First-principles data

Task: estimate the r2SCAN on r2SCAN+rVV10 geometries result for intact adsorbed W(NtBu)2(NMe2)2 on bare Cu(111) (coverage 0.67 per nm²).
Answer: Φ (with adsorbate) 3.28 eV